We ran vdW-DF-cx on the Al2NiRu (110) surface in P4/mmm (8.4 Å slab) and found that its density of electronic states g(E) within roughly 0.2 eV on either side of the Fermi level is 0.539 states/eV per atom. When ordered Hf0.5Ti0.5SSe in Cm is calculated with r²SCAN+rVV10, the mean atomic volume is 22.3 A^3/atom. We ran MACE-MPA-0 (machine-learned potential) on Cd4YSbS4 in P4/mmm and found that its second-order elastic constant C44 is 12.84 GPa and its ω_max(Γ) of the simulation cell is 273.9 cm⁻¹. When Ti2N2O in Cmc21 is calculated with PBEsol+U, the theoretical Eg is 2.12 eV. We ran HSE06@PBE on a (010)-oriented film of SnBaS2 (ca. 12 Å thick, outermost barium exchanged for lead) and found that its theoretical minimum direct band gap is 2.458 eV. When Ni2PtPd3Si3 in Amm2 is calculated with DFT-PBEsol, the ρ is 10.04 g/cm³, the ⟨dNN⟩ is 2.387 Å, the a-axis lattice constant is 3.273 Å, the lattice parameter b is 11.15 Å, the lattice parameter c is 6.492 Å and the Pt–neighbour distance averaged over the 4 closest atoms is 2.386 Å. When Ge2SnSiO8 in Immm is calculated with SevenNet-l3i5+D3(BJ) (machine-learned potential), the E_form is -1.90 eV/atom. When Sr4As2O in I4/mmm is calculated with HSE06@PBE, the theoretical minimum direct band gap is 1.995 eV.